When Mg$_{3}$S$_{2}$Se (Immm) is calculated with PBEsol, the density ρ is 3.265 g/cc, the average nearest-neighbor distance is 2.594 angstrom, the length of lattice vector a is 3.723 angstrom, the cell length b is 5.277 angstrom, the unit-cell parameter c is 11.18 angstrom and the average of the 6 shortest interatomic distances from the Mg site is 2.637 angstrom.
When Ti5Cu3 (P-4m2) is calculated with r2SCAN, the density ρ is 6.078 g/cc, the average nearest-neighbor distance is 2.505 angstrom, the length of lattice vector a is 4.824 angstrom, the unit-cell parameter c is 5.048 angstrom and the average first-shell bond length around the Cu site is 2.772 angstrom.
When RbKAgAs (P2$_{1}$/m) is calculated with HSE06, the density ρ is 3.970 g/cc, the average nearest-neighbor distance is 3.016 angstrom, the length of lattice vector a is 6.425 angstrom, the cell length b is 6.183 angstrom, the unit-cell parameter c is 6.682 angstrom and the interaxial angle β in the conventional cell is 104.4 °.
When Hg$_{3}$SSe$_{2}$ (C2/c) is calculated with r2SCAN, the density ρ is 7.838 g/cc, the average nearest-neighbor distance is 2.431 angstrom, the length of lattice vector a is 7.413 angstrom, the cell length b is 13.42 angstrom, the unit-cell parameter c is 7.377 angstrom and the interaxial angle β in the conventional cell is 113.9 °.
We ran PBEsol on Y$_{4}$MnFeZn$_{2}$C$_{2}$ (I4/mmm) and found that its density ρ is 5.884 g/cc, its average nearest-neighbor distance is 2.321 angstrom, its length of lattice vector a is 6.921 angstrom, its unit-cell parameter c is 7.320 angstrom, its avg. distance from Fe to its 2 NNs is 1.824 angstrom and its avg. distance from Mn to its 2 NNs is 1.836 angstrom.
When Sr$_{2}$CaAu$_{3}$Si$_{6}$ (C2/m) is calculated with PBEsol, the density ρ is 6.521 g/cc, the average nearest-neighbor distance is 2.661 angstrom, the length of lattice vector a is 7.113 angstrom, the unit-cell parameter c is 6.107 angstrom, the interaxial angle β in the conventional cell is 113.6 ° and the average of the 6 shortest interatomic distances from the Au site is 2.533 angstrom.
When RbKCdO2 (I4mm) is calculated with r2SCAN, the density ρ is 3.886 g/cc, the average nearest-neighbor distance is 2.282 angstrom, the length of lattice vector a is 3.999 angstrom, the unit-cell parameter c is 14.37 angstrom and the average of the 2 shortest interatomic distances from the Cd site is 1.973 angstrom.
When ordered Sn$_{0.5}$Si$_{0.5}$O$_{2}$ (Pmn2$_{1}$) is calculated with r2SCAN, the density ρ is 5.917 g/cc, the average nearest-neighbor distance is 1.854 angstrom, the length of lattice vector a is 2.952 angstrom, the cell length b is 9.064 angstrom, the unit-cell parameter c is 4.421 angstrom and the average of the 6 shortest interatomic distances from the Si site is 1.835 angstrom.
We ran PBEsol on YAuZn$_{2}$Ga (I$\bar{4}$m2) and found that its density ρ is 8.910 g/cc, its average nearest-neighbor distance is 2.585 angstrom, its length of lattice vector a is 4.110 angstrom, its unit-cell parameter c is 10.73 angstrom and its average of the 16 shortest interatomic distances from the Y site is 3.257 angstrom.
We ran r2SCAN on Al2SnSe (I-42d) and found that its density ρ is 3.882 g/cc, its average nearest-neighbor distance is 2.580 angstrom, its length of lattice vector a is 5.968 angstrom, its unit-cell parameter c is 12.09 angstrom and its average of the 4 shortest interatomic distances from the Se site is 2.565 angstrom.
We ran PBEsol on Ca$_{2}$N$_{2}$Cl (C2/c) and found that its density ρ is 2.908 g/cc, its average nearest-neighbor distance is 1.973 angstrom, its length of lattice vector a is 13.81 angstrom, its cell length b is 3.818 angstrom, its unit-cell parameter c is 6.399 angstrom and its interaxial angle β in the conventional cell is 103.4 °.
When Pt$_{9}$Al$_{2}$In (P$\bar{3}$m1) is calculated with PBEsol, the density ρ is 17.73 g/cc, the average nearest-neighbor distance is 2.733 angstrom, the length of lattice vector a is 5.545 angstrom, the unit-cell parameter c is 6.767 angstrom and the average of the 12 shortest interatomic distances from the In site is 2.791 angstrom.